DFT results

| Formula | Symmetry | Functional | Other spins edge below the valence band top [eV] | Other spins edge above the conduction band bottom [eV] |
|---|---|---|---|---|
| triclinic Y<sub>6</sub>Cu<sub>11</sub>O<sub>24</sub> | P-1, no. 2 | r²SCAN | 0.65 | 0.08 |
| monoclinic KAmHfZrO<sub>6</sub> | Cm, no. 8 | r²SCAN | 1.30 | 2.23 |
| monoclinic Tl<sub>2</sub>Mn(SeO<sub>4</sub>)<sub>2</sub>·6H<sub>2</sub>O | P2<sub>1</sub>/c, no. 14 | r²SCAN+U | 1.30 | 0.00 |
| trigonal KCoAu<sub>3</sub>(CN)<sub>6</sub> | P312, no. 149 | r²SCAN | 0.14 | 0.68 |
| monoclinic AlBa₂EuO₅ | P2₁ | r²SCAN | 1.26 | 3.05 |
| orthorhombic In<sub>2</sub>ZrF<sub>11</sub> | Ibam, no. 72 | r²SCAN | 0.04 | 4.39 |
| triclinic C<sub>18</sub>H<sub>20</sub>CuN<sub>2</sub>O<sub>10</sub>S<sub>2</sub> | P-1, no. 2 | r²SCAN+rVV10 | 0.70 | 0.15 |
| cubic MnRh<sub>5</sub>Se<sub>8</sub> | F-43m, no. 216 | r²SCAN | 0.03 | 0.43 |
| monoclinic Cs<sub>2</sub>NaCrO<sub>4</sub> | P2<sub>1</sub>, no. 4 | r²SCAN+U | 2.40 | 0.82 |
| tetragonal BaCe<sub>2</sub>FeS<sub>5</sub> | I4/mcm, no. 140 | r²SCAN | 0.11 | 0.19 |
| monoclinic C<sub>10</sub>H<sub>8</sub>Br<sub>2</sub>CuN<sub>2</sub> | C2/c, no. 15 | r²SCAN+rVV10 | 0.17 | 0.55 |
| triclinic C<sub>14</sub>H<sub>12</sub>CuN<sub>2</sub>O<sub>8</sub>S<sub>2</sub> | P-1, no. 2 | r²SCAN+rVV10 | 0.11 | 1.40 |
| ZnInMoF6 | P312 | r²SCAN+U | 0.35 | 0.12 |
| monoclinic Cs<sub>3</sub>AcU<sub>2</sub>Te<sub>6</sub> | C2/m, no. 12 | r²SCAN+rVV10 | 1.52 | 0.25 |
| FeNF2 | C2/m | r²SCAN+U+rVV10 | 1.56 | 0.07 |
| monoclinic Rb<sub>3</sub>Li<sub>2</sub>VF<sub>9</sub> | C2/m, no. 12 | r²SCAN+U | 1.18 | 0.72 |